DFT results

* Al1 N5 Sc2 Y2 (Immm, orthorhombic): PET-OMAD-S (machine-learned potential) lowest q = 0 optical phonon frequency ν$_{opt}$ (minus sign if imaginary) -254.3 cm^-1
* Ga1 Pt1 Ta1 (P6$_{3}$/mmc, hexagonal): PBEsol average DOS within approximately ±0.2 eV of the Fermi level 0.632 states/eV per atom